Calculated properties

rSCAN run on C1 Hf3 N2 (I4/mmm) finished: computed band-gap energy = 0.00 eV
r²SCAN+rVV10 run on Ge2 In1 Sb1 Se5 (P3m1) finished: softest optical mode frequency at q = 0 (negative if unstable) = 29.93 cm-1
PBEsol+DMFT run on HfZrTiSe6 (P312), at 0.5 GPa finished: computed band-gap energy = 0.00 eV
r2SCAN run on TaNbCo6 (Fm-3m), +3% biaxial strain in the (110) plane finished: density = 10.70 g cm⁻³, avg. NN distance rNN = 2.504 Å, shortest Nb–neighbor distance in the first coordination shell = 2.504 Å, maximum distance from Nb to its first-shell neighbors = 2.623 Å, (110) out-of-plane strain = -1.673 %